Calculated properties

compound	symmetry	system	theory	remark	result
CoNiAl2	No. 123	(100) plane strained biaxially by +2.4%, remaining dimensions unchanged	DFT-LDA	without LO-TO splitting	highest Γ-point phonon frequency 364 cm-1
FeCoNi2	No. 216	-	r²SCAN	-	DOS within ~0.2 eV of E_F 0.957 states/eV per atom; average band velocity magnitude at E_F 2.854 10⁵ m/s; near-E_F spin polarization -72.59 %; largest atomic spin magnetic moment 2.926 μB